Calculated properties

Hf-site In near the a-HfO2/a-InGaZnO4 interface, 1.5 Å into the amorphous HfO2 from interface 1, at a site bonded to 6 O | HISS (remark: one site in one model; includes a wider rearrangement of the stack; involves a charge at which the stack's own anions bond to each other; not converged with the cell's size; the same calculation in HSE06 missed its lab check) | effective correlation energy U (charge 0) -1.45 eV
CH2C(CH2)NH2 adsorbed on the Al-terminated NiAl(100) surface | optB88-vdW//rev-vdW-DF2 (remark: the same calculation in rev-vdW-DF2 missed its lab check) | formation energy (against CH4(g), NH3(g) and H2(g)) 1.29 eV
Si2N2O (disilicon dinitride oxide) (space group Cmc2_1, no. 36), silicon-site bismuth, net spin 0 μB at charge +1 and 1 μB at charge 0 | DD-r²SCAN (remark: such values missed their lab check) | emission width at 0 K (electron capture at charge +1) 0.53 eV | emission width at 0 K (hole capture at charge 0) 0.55 eV
Pt(CH2CHCH2)2 + GeH4 → PtH(CH2CHCH2) + GeH3CH2CHCH2 (gas-phase ligand exchange) | ωB97M-V//ωB97X-D3(BJ) (remark: not checked against measurements) | transition-state enthalpy at 298 K (relative to the separated reactants, singlet path, step 1 of 2) 30.4 kJ/mol
α-cristobalite SiO2(101) surface with 4.9 single silanol groups per nm², band of the symmetric C-H stretch of CH3 bonded to C (4 modes per cell) at the reacting site after the step O-SiMe3* + [AlMe2(OiPr)]2 → O-Al2Me3(OiPr)2* + SiMe4 (earlier: SiMe3(NMe2) binds at O-H and loses NMe2 as HNMe2), 1.6 nm² cell | rev-vdW-DF2 (remark: the product may have lower forms) | mean length of the stretching bonds 1.102 Å
H_i defect in amorphous In-Ta oxide, cation ratio In:Ta = 5:1 | HISS (remark: a learned potential made the glass; not checked against measurements; single trapped electrons weren't searched, and may be lower in hybrids) | standard deviation over sites of the transition level (+1/-1, counting only the hydride at -1) 0.24 eV
F⁻ attack on SiH3-OH with Si–O bond breaking in aqueous medium, 3 further explicit waters, etchant at 1 mol/L, associative path | PBE0-D3(BJ)/SMD//B3LYP-D4 (remark: this method missed its lab check; the change with temperature is unreliable; rough, as its top isn't a saddle) | log10 of the Eyring rate per bond in s⁻¹ (80 °C, 1 mol/L of etchant) -0.2
anatase TiO2 (I41/amd) with Ge/(Ge+Ti) = 1.56% (4.6×10²⁰ cm⁻³), periodic array of neutral dopants, at the undoped r2SCAN lattice, no spin-orbit coupling | TASK on r²SCAN geometries (remark: not checked against measurements) | dopant scattering potential for electrons (rms matrix element times cell volume, between states 0.66 Å⁻¹ apart and 0.12 eV from the band edge) 44 eV Å³
Ir(hfac)(CO)2 adsorbed on Ir(211) precovered with 2.2 B per nm², 1.82 nm² cell, hfac: hexafluoroacetylacetonate | RPBE//rev-vdW-DF2 (remark: the same calculation in rev-vdW-DF2 missed its lab check on clean surfaces; an adsorbed state may be short-lived; it binds differently on the clean surface) | change in adsorption energy from the clean surface (positive if weaker) 0.02 eV
Si(100)-(2×1), with one F on each dimer atom, surface Si atom (bonded to 3 Si, and to I of the adsorbate; 1.5 Å below the adsorbate-free surface's top heavy atom) beside reacted SiH2I2 (split into FH2ISi (with F from the slab, with no bond to the surface) and I (on Si)), coverage 0.85 per nm² | PBEsol ΔSCF on r²SCAN+rVV10 geometries (remark: its lab check passed, but had no case like this; other products may be lower) | core-level Si 2p3/2 binding energy (from the vacuum level of the adsorbate-free surface, calibrated to one measured line) 106.21 eV | core-level Si 2p3/2 binding-energy shift (relative to the substrate's own line) 0.58 eV
monoclinic hafnia, nitrogen-lanthanum pair (N_O–La_Hf), charge -1, spin 1/2, on the O site with 4 Hf at a mean 2.20 Å, about C1 symmetry, nucleus: La with 6 O at 2.23 to 2.44 Å and 1 N at 2.42 Å, part of the defect, 2.42 Å from the atom with the most spin | DD-PBE0 on HSE06 geometries (remark: this charge is never the stable one) | net spin on the atom (in its Voronoi cell) 0.053 electrons
gaseous Re(C2H5)Cl4 | r²SCAN-D4//ωB97X-V (remark: the singlet is spin-contaminated, so the true gap may be twice this; strong spin-orbit coupling is left out) | energy of the singlet relative to the triplet 34.6 kJ/mol